DFT-r2SCAN predicts that BaAg2Nb2O7 (barium silver niobium oxide) (Imm2) has a bulk modulus of 124 GPa.
r2SCAN+rVV10 gives PbIn2ThBr8 (P2/m) a computed smallest direct gap including spin–orbit coupling (SOC) of 2.20 eV.
DFT-r2SCAN gives La2Pd4GaGe3 (P-4m2) a resistivity–mean free path product along the worst axis of 30.0 ×10⁻¹⁶ Ω m².
DFT-r2SCAN predicts that LaMgON (Pca2_1) has a dE_g/dP of -24.1 meV/GPa, a computed band gap volume deformation potential of 2.28 eV, a computed volume deformation potential of the minimum direct band gap of 2.44 eV and a bulk modulus (K) of 94.3 GPa.